Calculated properties

HCOOH* → HCOO* + H* on Mo(110) already carrying 8.9 × 10¹⁴ Cl adatoms/cm², 1.12 nm² cell / rev-vdW-DF2 (remark: this method missed its lab check on clean surfaces' barriers; the layer rearranges into a higher form than its reference, and a lower one may exist; any barrier to entering the layer is left out) / transition-state energy relative to the gas-phase reactant 0.26 eV
surface reaction Al(CH3)2F_ads → Al(CH3)2_ads + F_ads on single-crystal Ru(0001) / optB88-vdW//rev-vdW-DF2 (remark: the same calculation in rev-vdW-DF2 missed its lab check; only an estimate, as no saddle converged; a reactant or product has no intact minimum) / transition-state energy relative to the gas-phase reactant -0.65 eV
elementary step SiCl4* → SiCl3* + Cl* on Si-terminated MoSi2(10-11) (hexagonal phase) / RPBE//rev-vdW-DF2 / transition-state energy relative to the gas-phase reactant 1.32 eV
reaction Rh(cod)(Cp)* → Rh(cyclo[CH2CH2CHCHCH2CHCHCH])(Cp)* + H* on Rh(111) precovered with 5.1 H per nm², 1.57 nm² cell, cod: 1,5-cyclooctadiene / r2SCAN+rVV10//rev-vdW-DF2 (remark: the same calculation in rev-vdW-DF2 missed its lab check on clean surfaces' barriers; any barrier to entering the layer is left out; the slab's lower magnetic state isn't used) / transition-state energy relative to the gas-phase reactant -1.03 eV
NH3* → NH2* + H* on Ir(111) already carrying 13.6 × 10¹⁴ F adatoms/cm², 1.03 nm² cell / r2SCAN+rVV10//rev-vdW-DF2 (remark: the same calculation in rev-vdW-DF2 missed its lab check on clean surfaces' barriers; any barrier to entering the layer is left out) / transition-state energy relative to the gas-phase reactant -0.99 eV
cyclo[CH2CH2CH2CH2CH2]* to cyclo[CH2CH2CH2CH2CH]* + H* over Si-terminated C54-TiSi2(111) / RPBE//rev-vdW-DF2 / transition-state energy relative to the gas-phase reactant 1.97 eV
splitting of AlH(CH3)2* into AlH(CH3)* and CH3* on the aluminum-terminated (001) face of theta-CuAl2 after preadsorption of 21.9 copper atoms per square nanometer, 1.46 nm² cell / RPBE//rev-vdW-DF2 (remark: the layer has a lower arrangement that the search missed; the surface itself rearranges; counts from the reactant's rearranged layer; the top may be too high, as its layer is in a higher form than the reactant's; the layer is metastable) / transition-state energy relative to the gas-phase reactant -0.36 eV / ΔΔE_TS (covered − clean, each vs. gas phase) 0.34 eV